Calculated properties

rev-vdW-DF2//r²SCAN+rVV10 predicts that the etch step (*N)2(*NH)Si(NH2) + HF(g) + H2O(g) → (*N)(*NH)SiF(NH2) + *NH + H2O(g) (HF breaking the Si-N back bond (to *N), with H2O as the proton's relay) on amorphous Si3N4 with 4.3 NH2 and 4.3 NH per nm² (at the Si that starts bonded to N at 1.71, N at 1.71, N at 1.81 and N at 1.85 Å, whose 1.81 Å bond breaks, 1.16 nm² cell) (remark: not checked against measurements; a better way to the gas may need less; its edge-sharing tetrahedra may be unusually reactive; one patch of a glass that a learned potential made; one site of one small amorphous model; the surface is metastable, as it has a lower form) has an energy required to desorb the volatile reaction product of 0.52 eV. PBEsol on HSE06 geometries gives the oxygen–titanium complex (OC–TiSi) in 4H-carborundum (4H polytype, charge -1, spin 1/2, on the hexagonal site of C and the quasi-cubic site of Si, about Cs symmetry, nucleus: O with 2 Si at 1.68 Å and 1 Ti at 2.04 Å, part of the defect, 2.04 Å from the atom with the most spin) a ¹⁷O isotropic hyperfine coupling constant of 4.82 MHz, a ¹⁷O anisotropic HFCC A_aniso (A∥ = A_iso + 2A_aniso) of 0.42 MHz and a N↑ − N↓ in the atom's Voronoi cell of 0.006 electrons. HISS predicts that oxygen vacancy near the SiO2/Si(110) interface (3.4 Å into the amorphous SiO2 from interface 2, at a site bonded to 2 Si) (remark: one site in one model; its rebonding leaves an atom further out short of a bond; the same calculation in HSE06 missed its lab check) has a Fermi energy relative to the Si VBM at which charge states +2 and 0 are equally stable of 0.00 eV. LC-ωPBE-D3(BJ)/SMD//B3LYP-D4 gives the aqueous cleavage of the Sn-O bond of Sn(OH)3-OIn(OH)2(H2O) (a cluster model of an oxide of In, Ga, Zn or Sn, such as IGZO or ITO) by oxalic acid (3 further explicit waters, etchant at 1 mol/L, a path on which the metal first binds the new group) (remark: this method missed its lab check; the metal has fewer neighbors than in many solids, so may react far more easily than its film; the metal may hold too few waters; ωB97M-V's barriers on metals are below measured ones; forms with a further bridge, which can be much lower, were left out) a log10(k_Eyring/s⁻¹) per bond at 25 °C with 1 mol/L etchant of -0.1. ωB97X-D3(BJ) gives gaseous Co(CF3)(CO)3 (name: tricarbonyl(trifluoromethyl)cobalt) (remark: a ground state's spin is unsure) a Hirshfeld charge on Co of 0.00 e, a net charge on the trifluoromethyl ligand from Hirshfeld population analysis of -0.23 e, a lowest Hirshfeld charge on any carbonyl ligand of 0.06 e and a Hirshfeld charge of the most positive CO ligand of 0.08 e. DFT (r2SCAN) predicts that an O atom (bonded to 1 In and 3 Zn; 3.87 Å from the defect) at an O vacancy with one H 2.0 Å away (charge -1; as H on metal; the missing O was bonded to 3 In and 1 Zn; the metals nearest to the vacant site are Zn at 1.5 Å, In at 2.0 Å, In at 2.3 Å, In at 2.8 Å and In at 3.0 Å) in In-Zn-O in the amorphous phase (In:Zn at. ratio 1:1) (remark: such values missed their lab check; a learned potential made the glass; it may ionize in a larger cell; metals trap two of the electrons, and in HSE06 such forms are almost never as stable as charge +1) has a C_Q(¹⁷O) of -2.51 MHz and an asymmetry ηQ of the quadrupole coupling tensor of 0.61. RPBE-D3//r²SCAN+rVV10 gives H2O2 adsorbed on fluorinated rutile SnO2(110) with 4.7 terminal and 4.7 bridging F per nm² (coverage 0.78 per nm², intact) (remark: not checked against measurements; the gap nearly closes, so it's sensitive to the cell and method; depends on the slab's thickness) a ΔE_ads (negative means binding) of -0.52 eV. ωB97M-V/SMD//B3LYP-D4 predicts that Si-H oxidation in Si(GeH3)(SiH3)2-H (SiGe model cluster) by CH3COOOH(aq) (3 further explicit waters, etchant at 1 mol/L, one-step oxidation) (remark: this method missed its lab check) has a gas-phase electronic contribution to the activation free energy at 25 °C of 105.2 kJ mol⁻¹, a continuum solvation contribution to ΔG‡ at 25 °C of -15.3 kJ mol⁻¹, a ΔZPE term of the free-energy barrier ΔG‡ at 25 °C of -1.9 kJ mol⁻¹, a thermal enthalpy correction to ΔG‡ (excluding ZPE) at 25 °C of 0.2 kJ mol⁻¹ and a −TΔ‡S (25 °C) of 55.6 kJ mol⁻¹.